Simulation summary

Formula	Case	Theory	Remark	Result
elementary step SiH3CH3* → SiH2CH3* + H* on the Co/Si-terminated CoSi(100) surface precovered by 3.2 Me-amd nm⁻²	1.56 nm² cell, Me-amd: N,N'-dimethylacetamidinate	optB88-vdW//rev-vdW-DF2	the same calculation in rev-vdW-DF2 missed its lab check on clean surfaces' barriers; the layer rearranges into a lower form than its reference; the layer has a lower arrangement that the search missed	reverse activation barrier from the separately adsorbed products 0.92 eV
SiH3SiHSiH3–H bond-breaking step Si3H8* → SiH3SiHSiH3* + H* on Si-terminated CoSi2(111) with 1.3 iPr-amd nm⁻² preadsorbed	1.49 nm² cell, iPr-amd: N,N'-diisopropylacetamidinate	optB88-vdW//rev-vdW-DF2	the same calculation in rev-vdW-DF2 missed its lab check on clean surfaces' barriers; an adsorbed state may be short-lived	reverse activation barrier from the separately adsorbed products 1.46 eV
the reaction SiH4* → SiH3* + H* on Ru/Si-terminated CsCl-type RuSi(110) precovered with 8.2 Cl per nm²	0.97 nm² cell	rev-vdW-DF2	this method missed its lab check on clean surfaces' barriers; the surface itself rearranges; the layer rearranges into a lower form than its reference; the layer has a lower arrangement that the search missed; the layer rearranges into a higher form than its reference, and a lower one may exist; the search may have missed a lower arrangement of the layer	reverse activation barrier from the separately adsorbed products 0.27 eV
reaction N2H4* + F* → NH2NH* + HF* on Ir(211) precovered with 12.8 F per nm²	slab area 1.09 × 10⁻¹⁴ cm² per cell	r2SCAN+rVV10//rev-vdW-DF2	the same calculation in rev-vdW-DF2 missed its lab check on clean surfaces' barriers; the layer rearranges into a higher form than its reference, and a lower one may exist; an adsorbed state may be short-lived	reverse activation barrier from the separately adsorbed products 0.61 eV
the reaction HCOOH* → HCOO* + H* on Mo(321) precovered with 3.0 (CH3)3CN per nm²	1.67 nm² cell	rev-vdW-DF2	this method missed its lab check on clean surfaces' barriers; the layer rearranges into a higher form than its reference, and a lower one may exist; the layer has a lower arrangement that the search missed; counts from the reactant's rearranged layer; the search may have missed a lower arrangement of the layer	reverse activation barrier from the separately adsorbed products 2.13 eV
reaction Si2H6* + Br* -> SiH3SiH2* + HBr* on silicon-terminated TaSi2(10-12) precovered with 7.9 Br/nm²	slab area 1.53 × 10⁻¹⁴ cm² per cell	optB88-vdW//rev-vdW-DF2	the same calculation in rev-vdW-DF2 missed its lab check on clean surfaces' barriers; the surface itself rearranges; an adsorbed state may be short-lived; the layer has a lower arrangement that the search missed; the barrier may be too high, as the path starts above the reactants' lowest state; the layer rearranges into a higher form than its reference, and a lower one may exist; may include a further rebuilding of the surface	reverse activation barrier from the separately adsorbed products 1.18 eV
elementary step Al(CH3)3* ⟶ Al(CH3)2* + CH3* on Al3Ta(110) (Al termination) precovered with 3.6 N(CH3)2/nm²	slab area 1.4 × 10⁻¹⁴ cm² per cell	optB88-vdW//rev-vdW-DF2	the same calculation in rev-vdW-DF2 missed its lab check on clean surfaces' barriers; the layer rearranges into a higher form than its reference, and a lower one may exist; the saddle has no imaginary mode on a rigid slab; the barrier may be too low, as DFT didn't follow the whole path; the saddle is mainly another motion than the bond's breaking	reverse activation barrier from the separately adsorbed products 1.01 eV
reaction Ni(CH2CHCH2)2* → Ni(CH2CHCH2)(CH2CCH2)* + H* on Ni-terminated δ-Ni2Si(100) (axes b < a < c) precovered with 8.6 SiCl per nm²	slab area 1.05 × 10⁻¹⁴ cm² per cell	optB88-vdW//rev-vdW-DF2	the same calculation in rev-vdW-DF2 missed its lab check on clean surfaces' barriers; the surface itself rearranges; the layer rearranges into a lower form than its reference; an adsorbed state may be short-lived; the layer has a lower arrangement that the search missed; the layer rearranges into a higher form than its reference, and a lower one may exist; the barrier may be too low, as DFT didn't follow the whole path	reverse activation barrier from the separately adsorbed products 3.24 eV
elementary step SiH3CH3* ⟶ CH3* + SiH3* on NbSi2(10-12) (Si termination) precovered with 3.9 N(CH3)2/nm²	slab area 1.53 × 10⁻¹⁴ cm² per cell	RPBE//rev-vdW-DF2	the surface itself rearranges; the layer rearranges into a higher form than its reference, and a lower one may exist	reverse activation barrier from the separately adsorbed products 2.04 eV; energy of the transition state relative to the gas-phase reactant 3.16 eV
elementary step *H2O2 → *OOH + *H on Rh(111) in the presence of 1.9 adsorbed MeCp per nm²	slab area 1.57 × 10⁻¹⁴ cm² per cell	rev-vdW-DF2	this method missed its lab check on clean surfaces' barriers; an adsorbed state may be short-lived	reverse activation barrier from the separately adsorbed products 0.84 eV
the reaction WCl6* → WCl5* + Cl* on Si-terminated tetragonal WSi2(112) precovered with 4.8 CH3 per nm²	1.24 nm² cell	rev-vdW-DF2	this method missed its lab check on clean surfaces' barriers; an adsorbed state may be short-lived; the barrier may be too high, as the path starts above the reactants' lowest state; the layer rearranges into a higher form than its reference, and a lower one may exist	reverse activation barrier from the separately adsorbed products 0.41 eV
reaction CH3* → CH2* + H* on Si-terminated Mo3Si(110) precovered with 7.4 CH3 per nm²	slab area 1.35 × 10⁻¹⁴ cm² per cell	rev-vdW-DF2	this method missed its lab check on clean surfaces' barriers; the layer rearranges into a lower form than its reference; the layer has a lower arrangement that the search missed; the barrier may be too high, as the path starts above the reactants' lowest state	reverse activation barrier from the separately adsorbed products 0.68 eV
Si2H6* → SiH3SiH2* + H* on Ni/Si-terminated NiSi(111) with 0.6 iPr-dad per nm²	1.54 nm² cell, iPr-dad: 1,4-diisopropyl-1,4-diazabutadiene	r2SCAN+rVV10//rev-vdW-DF2	the same calculation in rev-vdW-DF2 missed its lab check on clean surfaces' barriers	reverse activation barrier from the separately adsorbed products 1.43 eV; energy of the transition state relative to the gas-phase reactant -0.57 eV
surface reaction CH3OH(ads) → CH3(ads) + OH(ads) on CH2CHCHCH2-covered Ru(0001) (2.0 CH2CHCHCH2 per nm²)	slab area 1.02 × 10⁻¹⁴ cm² per cell	RPBE//rev-vdW-DF2	a structure isn't fully relaxed; a lower path, on which other bonds change too, may exist	reverse activation barrier from the separately adsorbed products 1.62 eV; energy of the transition state relative to the gas-phase reactant 1.38 eV
reaction Al(CH3)3* → Al(CH3)2* + CH3* on Al-terminated γ-TiAl(110) precovered with 4.4 N(CH3)2 per nm²	slab area 1.37 × 10⁻¹⁴ cm² per cell	RPBE//rev-vdW-DF2	the layer rearranges into a higher form than its reference, and a lower one may exist; the saddle has no imaginary mode on a rigid slab	reverse activation barrier from the separately adsorbed products 1.35 eV
the reaction SiH3Cl* → SiH3* + Cl* on Si-terminated C54-TiSi2(111) precovered with 5.9 I per nm²	1.36 nm² cell	r2SCAN+rVV10//rev-vdW-DF2	the same calculation in rev-vdW-DF2 missed its lab check on clean surfaces' barriers; the surface itself rearranges; the layer has a lower arrangement that the search missed; the path may rise further; only an estimate, as no saddle converged	reverse activation barrier from the separately adsorbed products 0.82 eV
the reaction Al(CH3)* → Al* + CH3* on Al-terminated Al3Ti(110) precovered with 5.7 Al(CH3) per nm²	1.4 nm² cell	RPBE//rev-vdW-DF2	the layer rearranges into a lower form than its reference; the layer has a lower arrangement that the search missed; the barrier may be too high, as the path starts above the reactants' lowest state; the saddle has no imaginary mode on a rigid slab; the search may have missed a lower arrangement of the layer	reverse activation barrier from the separately adsorbed products 0.63 eV
dissociation of adsorbed Ni(CH2CHCH2)2 into adsorbed Ni(CH2CHCH2) and CH2CHCH2 on Si-terminated NiSi2(111) with 15.6 preadsorbed Ni atoms per nm²	slab area 1.15 × 10⁻¹⁴ cm² per cell	rev-vdW-DF2	this method missed its lab check on clean surfaces' barriers; an earlier saddle may be higher	reverse activation barrier from the separately adsorbed products 0.15 eV; energy of the transition state relative to the gas-phase reactant -2.40 eV
H loss from SiH3CH3* to give SiH2CH3* and H* on the Si-terminated (112) facet of tetragonal-phase MoSi2 already carrying 6.5 Br adatoms per nm²	slab area 1.24 × 10⁻¹⁴ cm² per cell	r2SCAN+rVV10//rev-vdW-DF2	the same calculation in rev-vdW-DF2 missed its lab check on clean surfaces' barriers; the surface itself rearranges; the layer rearranges into a higher form than its reference, and a lower one may exist; the layer has a lower arrangement that the search missed	reverse activation barrier from the separately adsorbed products 1.24 eV
the reaction Si3H8* → SiH3SiH2SiH2* + H* on Si-terminated MnP-type RhSi(011) (axes b < a < c) precovered with 4.4 PF3 per nm²	1.58 nm² cell	RPBE//rev-vdW-DF2	the saddle has no imaginary mode on a rigid slab	reverse activation barrier from the separately adsorbed products 0.32 eV
reaction Al(CH3)F* → Al(CH3)* + F* on Al/Rh-terminated RhAl(110) precovered with 6.9 Al(CH3) per nm²	slab area 1.01 × 10⁻¹⁴ cm² per cell	optB88-vdW//rev-vdW-DF2	the same calculation in rev-vdW-DF2 missed its lab check on clean surfaces' barriers; the surface itself rearranges; the layer rearranges into a higher form than its reference, and a lower one may exist; the saddle has no imaginary mode on a rigid slab	reverse activation barrier from the separately adsorbed products 1.20 eV
reaction H2* → 2 H* on Al-terminated RuAl(100) precovered with 3.7 N(CH3)2 per nm²	slab area 1.07 × 10⁻¹⁴ cm² per cell	optB88-vdW//rev-vdW-DF2	the same calculation in rev-vdW-DF2 missed its lab check on clean surfaces' barriers; the layer has a lower arrangement that the search missed; counts from the reactant's rearranged layer	reverse activation barrier from the separately adsorbed products 1.26 eV; energy of the transition state relative to the gas-phase reactant 0.90 eV; energy of the transition state less that on the clean surface, both relative to the gas 0.05 eV
CuI* dissociation step to Cu* + I* on θ-phase CuAl2(001), Al termination, 21.9 Cu per nm² precoverage	slab area 1.46 × 10⁻¹⁴ cm² per cell	optB88-vdW//rev-vdW-DF2	the same calculation in rev-vdW-DF2 missed its lab check on clean surfaces' barriers; the surface itself rearranges; the layer rearranges into a lower form than its reference; the layer has a lower arrangement that the search missed; the barrier may be far too high, as the path may not begin at the reactant's lowest pose; counts from the reactant's rearranged layer; the top may be too high, as its layer is in a higher form than the reactant's; the layer is metastable; the products may have a lower form, or attract; the top lies below the separated reactants or products	reverse activation barrier from the separately adsorbed products -0.33 eV
the reaction Ir(CH2CHCH2)(CH2CCH2)* → Ir(CH2CHCH2)* + CH2CCH2* on Si-terminated IrSi(011) (axes b < a < c) precovered with 15.3 Si per nm²	1.57 nm² cell	r2SCAN+rVV10//rev-vdW-DF2	the same calculation in rev-vdW-DF2 missed its lab check on clean surfaces' barriers; the surface itself rearranges; an adsorbed state may be short-lived; the saddle has no imaginary mode on a rigid slab; the layer is metastable; the saddle is mainly another motion than the bond's breaking	reverse activation barrier from the separately adsorbed products 3.26 eV